Calculations on FrMnGaF6 [Imma] with r2SCAN+U yield a magnetic moment of 0.00 μB/atom. With DFT-r2SCAN, we obtain for Os3Pu5 [I4/mcm, #140] a magnetic moment of 3.16 μB/atom. With r2SCAN+U, we obtain for Ba2Fe2LaO7 [I4/mmm, #139] a magnetic moment of 0.75 μB/atom. Calculations on HgO8PuS2 [C2/m, #12] with r2SCAN+rVV10 yield a magnetic moment of 0.33 μB/atom. With r2SCAN+U, we obtain for Bi2MnO8Sb [Cmmm, #65] a magnetic moment of 0.00 μB/atom. With DFT-r2SCAN, we obtain for LiNpClF4 [C2/m] a magnetic moment of 0.43 μB/atom. Calculations on Br4CsMnTl [P2_1/m, #11] with r2SCAN+U+rVV10 yield a magnetic moment of 0.00 μB/atom. Calculations on Cl5Cs2IrO [Cmcm, #63] with r2SCAN+rVV10 yield a magnetic moment of 0.00 μB/atom. Calculations on CrPd14Zr [P4/mmm, #123] with DFT-r2SCAN yield a magnetic moment of 0.00 μB/atom. Calculations on AgB2F8 [C2/m, #12] with r2SCAN+rVV10 yield a magnetic moment of 0.00 μB/atom. Calculations on Sc2CrPd9 [P4/mmm] with DFT-r2SCAN yield a magnetic moment of 0.00 μB/atom. With DFT-r2SCAN, we obtain for VCrMnGe [F-43m] a magnetic moment of 0.50 μB/atom. Calculations on vanadium(III) oxychloride (VOCl) [Pmmn, #59] with r2SCAN+U+rVV10 yield a magnetic moment of 0.00 μB/atom. With DFT-r2SCAN, we obtain for Fe2VSe4 [Cm] a magnetic moment of 0.00 μB/atom. With r2SCAN+rVV10, we obtain for Br6Na2PuRb [R3, #146] a magnetic moment of 0.50 μB/atom. Calculations on AlBr6Cu2 [C2/m, #12] with r2SCAN+U+rVV10 yield a magnetic moment of 0.00 μB/atom. Calculations on Cs3F7La [Cm, #8] with DFT-r2SCAN yield a magnetic moment of 0.09 μB/atom. Calculations on AlFe2Hf [P4/mmm, #123] with DFT-r2SCAN yield a magnetic moment of 0.00 μB/atom. Calculations on AgCo4Ga5 [P4/mmm, #123] with DFT-r2SCAN yield a magnetic moment of 0.00 μB/atom. With DFT-r2SCAN, we obtain for Co4Hf2Si4Zr [Immm, #71] a magnetic moment of 0.18 μB/atom. With DFT-r2SCAN, we obtain for Y2AuGe2 [C2/m] a magnetic moment of 0.07 μB/atom. Calculations on BaSrMnO4 [I4mm] with r2SCAN+U yield a magnetic moment of 0.00 μB/atom. Calculations on SbTiV2 [Ama2, #40] with DFT-r2SCAN yield a magnetic moment of 0.00 μB/atom. With DFT-r2SCAN, we obtain for Co2Nb9S6 [P-62m] a magnetic moment of 0.00 μB/atom.